Calculated properties

gaseous ZnH(OMe)⁻, doublet, anion of: hydrido(methoxo)zinc / ωB97X-D3(BJ) (remark: the ion is at best metastable) / ZPE correction: 1.214 eV / lowest harmonic frequency: 49 cm^-1 / maximum harmonic vibrational wavenumber: 2947 cm^-1